DFT results

VNb3N4 (space group R-3m), at 15 GPa
functional: PBEsol
length of lattice vector a: 3.006 Å
c lattice constant: 29.43 Å
density: 8.344 g cm⁻³
avg. NN distance rNN: 2.112 Å
min. Nb–1NN distance: 2.148 Å
maximum distance from Nb to its first-shell neighbors: 2.154 Å

monoclinic InGaO3 (space group C2/m), (001) plane strained biaxially by +3%
functional: HSE06@PBE
theoretical min. direct gap: 2.923 eV
experiment: unstrained InGaO3 (β-Ga2O3 type, C2/m): band gap 3.3 eV (approximate)

rhombohedral GeBiSbTe4 (space group R3m), (0001) plane strained biaxially by +2%, remaining dimensions unchanged
functional: PBEsol
strain-induced change in total energy: 7.366 meV per atom
mean in-plane normal stress in the tension-positive convention: 1.959 GPa

Mo3WSe8, two-dimensional (2D) nanosheet
functional: PBE
ΔHf: -0.55 eV/atom

rhombohedral InGa2Al2P5 (space group R3m), (11-20) plane strained biaxially by +3%
functional: PET-MAD-S 1.6 (machine-learned potential)
strain-induced change in total energy: 18.96 meV per atom
mean in-plane normal stress in the tension-positive convention: 4.558 GPa

cubic MgTiO3 (magnesium titanate) (space group Pm-3m)
functional: TASK
remark: doubtful
electron effective mass m*: 0.67 m_e

orthorhombic HfTaNi (space group Amm2)
functional: PBE
largest single-site spin moment (m_max): 0.000 μ_B

Ga3AlAs4 (space group Cm), -0.5% biaxial strain in the (001) plane
functional: GLLB-SC
theoretical min. direct gap: 1.408 eV
experiment: Ga0.75Al0.25As (alloy, F-43m): band gap 1.81 eV (film, 300 K, direct, reflectivity)

Sb4Se3Te3, two-dimensional (2D) nanosheet, in-plane εxx = εyy = +1.5%
functional: r2SCAN
remark: doubtful
conduction band minimum below the vacuum level: 4.43 eV

tetragonal In4PSb3 (space group P-4m2), lattice fixed to that of In4AsSb3
functional: PBEsol
lowest zone-centre optic mode frequency (negative when imaginary): 37.89 cm^-1

As2RuFeO6 (space group R3m)
functional: PBEsol
remark: doubtful
DOS within ~0.2 eV of EF: 0.611 states/eV per atom
spin polarization near the Fermi level: 25.28 %
largest single-site spin moment (m_max): 3.286 μ_B

hexagonal RbNiF3 (space group P63/mmc)
functional: PBE+U
largest single-site spin moment (m_max): 1.830 μ_B

hexagonal HgBeS2 (space group P63mc)
functional: PBEsol
density: 5.912 g cm⁻³
avg. NN distance rNN: 2.195 Å
length of lattice vector a: 3.717 Å
c lattice constant: 12.85 Å
avg. NN distance at the Be site (4 neighbors): 2.186 Å

rhombohedral Ag4PbP10 (space group R3m)
functional: PET-MAD-S 1.6 (machine-learned potential)
lowest zone-centre optic mode frequency (negative when imaginary): 40.43 cm^-1

cubic CuRu (space group Pm-3m)
functional: PBE
B0: 215 GPa

SnSe (tin monoselenide), two-dimensional (2D) nanosheet, in-plane εxx = εyy = -2%
functional: PBEsol
conduction band minimum below the vacuum level: 3.34 eV